According to r2SCAN+rVV10, HgS [Pmmn] has a m*_h,a of 0.13 m₀, an effective mass of holes in the c direction of 0.78 m₀ and a hole effective mass along [010] of 2.3 m₀.
At the DFT (r2SCAN) level, V7Zn [R-3m] shows a volume scaling exponent of the magnetic moment of 25.0 and an inverse volume compressibility of 130 GPa.
According to DFT (r2SCAN), Sr2AuZn4Ga3 [P-4m2] (remark: metallic, and in good metals electrons carry most of the heat) has a K/G of 2.41, a v_l of 3.74 km/s, a transverse elastic wave velocity v_t of 1.93 km/s, an average sound velocity of 2.17 km/s, a Debye temperature θ_D of 236 K and a κ_min of 0.57 W m-1 K-1.
According to r2SCAN+U+rVV10, Na2Mn3Br8 [R-3m] has a n(Mn 3d) per atom summed over filled states of 5.2, a barycentre of the filled part of the Mn 3d band referenced to the valence band edge E_v of -3.21 eV, a n(Br 4p) per atom summed over filled states of 5.6 and a barycentre of the filled part of the Br 4p band referenced to the valence band edge E_v of -2.02 eV.
According to DFT (r2SCAN), Ca2NiB10 [Pbam] has a bulk modulus of 166 GPa.
According to DFT (r2SCAN), PbHg2O2(SO4) [P-1] has a n(Pb 6s) per atom summed over filled states of 1.9, a barycentre of the filled part of the Pb 6s band referenced to the valence band edge E_v of -5.01 eV, a n(Pb 6p) per atom summed over filled states of 0.8, a barycentre of the filled part of the Pb 6p band referenced to the valence band edge E_v of -3.59 eV, a n(Hg 5d) per atom summed over filled states of 9.7 and a barycentre of the filled part of the Hg 5d band referenced to the valence band edge E_v of -5.39 eV.
According to DFT (r2SCAN), YScTa2Ge2 [P4mm] has an elastic stiffness constant C11 of 170 GPa, an elastic stiffness constant C12 of 136 GPa, an elastic stiffness constant C13 of 61.7 GPa, an elastic stiffness constant C33 of 203 GPa, an elastic stiffness constant C44 of 65.4 GPa and an elastic stiffness constant C66 of 124 GPa.
At the r2SCAN+rVV10 level, CsKCaCl4 [I4mm] shows a formation enthalpy of -2.52 eV per atom.
According to DFT (r2SCAN), YTaCo2 [P4/mmm] has a largest local spin moment inside an integration sphere of 1.48 Bohr magnetons.
According to DFT (r2SCAN), Nb2Ir2In [P4/mbm] has a ⟨q_Bader⟩(Nb) of 1.34 e, a ⟨q_Bader⟩(Ir) of -1.40 e and a ⟨q_Bader⟩(In) of 0.12 e.
According to r2SCAN+rVV10, As2S5 [C2/c] has a DOS effective mass m_d* of the conduction band of 2.7 m₀, an effective conduction band density of states (300 K) of 1.1e+20 cm⁻³, an energy separation to the next conduction band of 0.00 eV, a hole mass of 1.2 m₀, a hole density-of-states effective mass of 3.3 m₀ and a valence-band effective DOS at room temperature of 1.5e+20 cm⁻³.
At the r2SCAN+U level, Bi2CuO3(SO4) [C2/c] shows a ⟨q_Bader⟩(Bi) of 2.03 e, a ⟨q_Bader⟩(Cu) of 1.22 e, a ⟨q_Bader⟩(S) of 4.04 e and a ⟨q_Bader⟩(O) of -1.33 e.
According to r2SCAN+rVV10, Rb2BaHg2S4 [C2/m] has a minimum Hg–S interatomic distance of 2.47 Å, a minimum Ba–S interatomic distance of 3.11 Å and a minimum Rb–S interatomic distance of 3.41 Å.
According to DFT (r2SCAN), KAg3Se2 [C2/m] has an elastic stiffness constant C46 of 6.8 GPa.
According to DFT (r2SCAN), Zr3NiPd3As4 [Pm] has a bulk modulus of 135 GPa.
According to DFT (r2SCAN), Rb2BiF5 [Pnma] has a calculated smallest same-k valence-to-conduction gap with SOC of 4.22 eV.
According to DFT (r2SCAN), ThOs2Si2 [I4/mmm] has a 400–700 nm absorption cross section per volume of a sphere in water in the small-particle limit of 11 μm²/μm³ and a 700–1350 nm absorption cross section per volume of a sphere in water in the small-particle limit of 8.6 μm²/μm³.
According to DFT (r2SCAN), TiCuAl [Amm2] has a d_NN(Cu–Cu) of 2.39 Å, a minimum Cu–Al interatomic distance of 2.42 Å and a minimum Ti–Cu interatomic distance of 2.84 Å.
At the r2SCAN+rVV10 level, WTeSe [C2/m] shows an ε_2^inter(0.5 eV) of 8.4, an ε_2^inter(0.75 eV) of 16, an ε_2^inter(1 eV) of 10, an ε_2^inter(1.25 eV) of 7.8, an ε_2^inter(1.5 eV) of 6.0 and an ε_2^inter(2 eV) of 7.1.
According to DFT (r2SCAN), Sc4NiGe3 [Pmm2] has a colour parameter L* of 72, an a* (CIELAB colour) of 3, a CIELAB b* (+ yellow, − blue) of 0.00 and a C* of 3.
At the DFT (r2SCAN) level, Y4Ru2Au [R-3m] shows an optical dielectric constant (real part, 633 nm) of -6.1 and an imaginary part of the dielectric constant at a wavelength of 633 nm of 19.
At the DFT (r2SCAN) level, Sc4AgZnGa2 [R-3m] shows a shear modulus of 48.2 GPa, a Young modulus of 122 GPa, a Poisson's ratio ν of 0.26, a density ρ of 5.39 g/cc, an inverse volume compressibility of 86.3 GPa and an elastic anisotropy (universal index) of 1.1.
At the r2SCAN+rVV10 level, Y10Sb3Te3 [P-62m] shows an average volume per atom of 27.1 A^3/atom.
According to DFT (r2SCAN), ScZr2Ni9 [R-3m] has a scandium site moment of -0.03 Bohr magnetons and a zirconium site moment of -0.04 Bohr magnetons.